When ordered Mg0.5Cd0.5O (space group R-3m) ((0001) in-plane biaxial strain of -1%) is calculated with PBEsol on HSE06 bands with spin–orbit coupling, the electron mobility at 300 K (mean over directions) is 295.4 cm²/(V s), the electron mobility at 300 K (in the strained plane, on average) is 270.1 cm²/(V s) and the electron mobility at 300 K (normal to the strained plane) is 346.1 cm²/(V s).

When LiCuAl2O4 (space group R-3m) (1:1 superlattice) is calculated with SOGGA, the formation energy is -2.30 eV per atom.